Simulation summary

r2SCAN+rVV10 predicts that C2Cl4N3P [Cmcm] (P = 1 GPa) has a harmonic average of the effective mass of holes over crystal directions of 1.590 m_e.

HSE06 hybrid DFT gives In3Al2P3Sb2 [Imm2] (ε_[100] = -1%, uniaxial) a calculated Eg^dir of 1.146 eV.